| Compound | Symmetry | Case | Theory | Remark | Result |
|---|---|---|---|---|---|
| In3Ga2AlP6 | Cm | (001) in-plane biaxial strain of +1.5% | PET-OMAD-S (machine-learned potential) | - | V/N 23.1 Å^3/atom |
| In4Ga4SSe7 | P3m1 | at 2 GPa | PBE+D3(BJ) | - | a-axis length 3.827 Å; c lattice constant 31.36 Å; ρ 5.523 g/cm3; mean nearest-neighbor separation 2.526 Å; smallest first-neighbour distance of selenium 2.485 Å; longest Se bond length in the first coordination shell 2.607 Å |
| In3B5N8 | P3m1 | - | LDA | - | density of electronic states g(E) within roughly 0.4 eV on either side of the Fermi level 0.260 states/eV per atom |
| CuScF2Cl2 | P4mm | - | RPBE | doubtful: the gap is so narrow that the bands may be crossed or inverted | theoretical Eg (direct) 0.431 eV |
| In2GeSiO7 | Cm | (001) in-plane biaxial strain of +1.5% | PBE | - | average electron effective mass 0.28 mₑ |
| NiSnO2Cl2 | - | 2D sheet, uniaxially strained by +1.5% along a shortest lattice vector, transverse dimensions unchanged | LDA | - | highest spin magnetic moment among all atomic sites 1.464 μB; total energy per atom referenced to zero strain 1.670 meV atom⁻¹ |
| 1:2 ordered perovskite barium magnesium niobium oxide | - | - | PBEsol | - | average electron effective mass 0.72 mₑ |
| MoSSe | - | 2D sheet, in-plane εxx = εyy = -2% | LDA | - | theoretical Eg 1.61 eV |
| ordered Mo0.5W0.5Te2 | - | 2D sheet, in-plane εxx = εyy = -1.5% | HSE06@PBE | - | theoretical Eg 1.65 eV |
| KLaTiNbO6 | F-43m | uniaxially strained by +0.8% along [111] | PBEsol | - | a-axis length 7.902 Å; ρ 5.585 g/cm3; mean nearest-neighbor separation 2.118 Å; smallest first-neighbour distance of oxygen 1.957 Å; longest O bond length in the first coordination shell 1.994 Å; ⟨ε⊥⟩ -0.228 % |
| MgCoO2 | P3m1 | - | PBEsol | not the ground state; doubtful | a-axis length 3.222 Å; c lattice constant 10.23 Å |
| ordered TiSi0.625Ge0.375 | Pm | +2% (001) biaxial strain, out-of-plane dimension fixed | SCAN | - | density of electronic states g(E) within roughly 0.4 eV on either side of the Fermi level 0.540 states/eV per atom |